{"formula": "interstitial phosphorus just below the platinum (111) surface", "case": "areal phosphorus concentration 2.1 nm⁻², lowest-energy configuration with the atom 2.15–4.3 Å below the surface", "xc": "rev-vdW-DF2", "remark": "a whole plane shifted sideways, so it may depend on the slab's size", "lowest of the three vibrational frequencies of P (host atoms fixed) [cm⁻¹]": 263, "ν_mid(P) (middle of 3 modes, fixed host) [cm⁻¹]": 309, "wavenumber ν̃ of the highest of three localised phosphorus vibrations in a static lattice [cm⁻¹]": 467}